First-principles data

## gas-phase oxidative addition TaHCp2 + NH3 → TaH2(NH2)Cp2
ωB97M-V//ωB97X-D3(BJ) results
Eckart tunneling factor at the highest transition state (100 °C, singlet path): 3.8
Eckart tunneling factor at the highest transition state (200 °C, singlet path): 2.2
Eckart tunneling factor at the highest transition state (300 °C, singlet path): 1.7
Eckart tunneling factor at the highest transition state (400 °C, singlet path): 1.5

## PtCl2(CO) + HBr → PtHBrCl2(CO) (gas phase, oxidative addition)
ωB97M-V//ωB97X-D3(BJ) results
Eckart tunneling factor at the highest transition state (100 °C): 1
Eckart tunneling factor at the highest transition state (200 °C): 1
Eckart tunneling factor at the highest transition state (300 °C): 1
Eckart tunneling factor at the highest transition state (400 °C): 1

## gas-phase addition Mo((CH3)3CN)2Cl2 + H2 → MoH((CH3)3CNH)((CH3)3CN)Cl2
ωB97M-V//ωB97X-D3(BJ) results
Eckart tunneling factor at the highest transition state (100 °C): 8
Eckart tunneling factor at the highest transition state (200 °C): 3
Eckart tunneling factor at the highest transition state (300 °C): 2
Eckart tunneling factor at the highest transition state (400 °C): 1.6

## the gas-phase ligand exchange PtH(CH3)(cod) + AlH3 → PtH2(cod) + AlH2(CH3), cod: 1,5-cyclooctadiene
ωB97M-V//ωB97X-D3(BJ) results
Eckart tunneling factor at the highest transition state (100 °C): 1
Eckart tunneling factor at the highest transition state (200 °C): 1
Eckart tunneling factor at the highest transition state (300 °C): 1
Eckart tunneling factor at the highest transition state (400 °C): 1

## gas-phase abstraction Ir(acac)(cod) + CH3 → Ir(cyclo[CH2CH2CHCHCH2CHCHCH])(acac) + CH4, acac: acetylacetonate, cod: 1,5-cyclooctadiene
ωB97M-V//ωB97X-D3(BJ) results
Eckart tunneling factor at the highest transition state (100 °C): 6.2
Eckart tunneling factor at the highest transition state (200 °C): 2.9
Eckart tunneling factor at the highest transition state (300 °C): 2.1
Eckart tunneling factor at the highest transition state (400 °C): 1.7

## gas-phase protolytic ligand exchange between Al(CH3)2Cl and CH3C(O)OH forming Al(CH3C(O)O)(CH3)Cl and CH4
ωB97M-V//ωB97X-D3(BJ) results
Eckart tunneling factor at the highest transition state (100 °C): 1
Eckart tunneling factor at the highest transition state (200 °C): 1
Eckart tunneling factor at the highest transition state (300 °C): 1
Eckart tunneling factor at the highest transition state (400 °C): 1

## the gas-phase protolysis NbCp(CO)4 + HI → NbI(CO)4 + CpH
ωB97M-V//ωB97X-D3(BJ) results
Eckart tunneling factor at the highest transition state (100 °C): 1
Eckart tunneling factor at the highest transition state (200 °C): 1
Eckart tunneling factor at the highest transition state (300 °C): 1
Eckart tunneling factor at the highest transition state (400 °C): 1

## gas-phase reaction Mo(cyclo[CH2CHCHCHCHCHCH])(CO)2 + Si(OH)(CH3)(OSiH3)2 → MoH(cyclo[CH2CHCHCHCHCHCH])(OSi(CH3)(OSiH3)2)(CO)2, second reactant: a molecular model of a silanol beside a methyl; surface modeled: a low-k organosilicate
ωB97M-V//ωB97X-D3(BJ) results
Eckart tunneling factor at the highest transition state (100 °C): 1
Eckart tunneling factor at the highest transition state (200 °C): 1
Eckart tunneling factor at the highest transition state (300 °C): 1
Eckart tunneling factor at the highest transition state (400 °C): 1